* Ca4LaO(BO3)3 in Cm, No. 8: r²SCAN highest polar LO phonon frequency 1354 1/cm
* Cs2Hg3Se4 in Ibam, No. 72: r²SCAN and r²SCAN+rVV10 highest polar LO phonon frequency 245 1/cm
* Cu4PtO5 in P2/m: r²SCAN and HSE06 highest polar LO phonon frequency 654 1/cm
* GaP3O9 in P21/c, No. 14: r²SCAN highest polar LO phonon frequency 1347 1/cm
* Hf2RuPdSb2 in I-42d, No. 122: r²SCAN highest polar LO phonon frequency 245 1/cm
* MnFeV4O12 in C2, No. 5: r²SCAN+U and HSE06 highest polar LO phonon frequency 1013 1/cm
* Gd2TiO5 in P21/c, No. 14: r²SCAN and HSE06 highest polar LO phonon frequency 856 1/cm
* Gd3CuGeS7 in P63, No. 173: r²SCAN and HSE06 highest polar LO phonon frequency 440 1/cm
* alpha-SrCN2 in Pnma, No. 62: r²SCAN highest polar LO phonon frequency 2160 1/cm
* BaCdAs2O7 in P-1: r²SCAN highest polar LO phonon frequency 929 1/cm
* AgPdO2 in P2/m: r²SCAN highest polar LO phonon frequency 630 1/cm
* ZnIn2Te3S in P1: r²SCAN and r²SCAN+rVV10 highest polar LO phonon frequency 307 1/cm
* Sr2GaAlS5 in Cmc21, No. 36: r²SCAN highest polar LO phonon frequency 449 1/cm
* Ga5As2PS3 in Pmm2, No. 25: r²SCAN highest polar LO phonon frequency 435 1/cm
* CrPSe2S2 in C2/m: r²SCAN+rVV10 and HSE06 highest polar LO phonon frequency 600 1/cm
* CaMnTe2 in P-3m1, No. 164: r²SCAN+rVV10 and HSE06 highest polar LO phonon frequency 251 1/cm
* Li2WO3(TeO3) in P21/c, No. 14: r²SCAN highest polar LO phonon frequency 961 1/cm
* MgFeP4O12 in C2/c, No. 15: r²SCAN+U and HSE06 highest polar LO phonon frequency 1374 1/cm
* hexagonal perovskite RbMgH3: r²SCAN highest polar LO phonon frequency 1256 1/cm
* Sr5In2P6 in Pbam, No. 55: r²SCAN and r²SCAN+rVV10 highest polar LO phonon frequency 317 1/cm
* NiAs-type MnSe in P63/mmc: r²SCAN and HSE06 highest polar LO phonon frequency 237 1/cm
* Rb3Co(NO3)Cl4 in Pnma, No. 62: r²SCAN+U and HSE06 highest polar LO phonon frequency 1429 1/cm
* ordered AlSb0.5As0.5 in P-4m2, No. 115: r²SCAN and r²SCAN+rVV10 highest polar LO phonon frequency 365 1/cm
* AlAsS4 in I222, No. 23: r²SCAN and r²SCAN+rVV10 highest polar LO phonon frequency 528 1/cm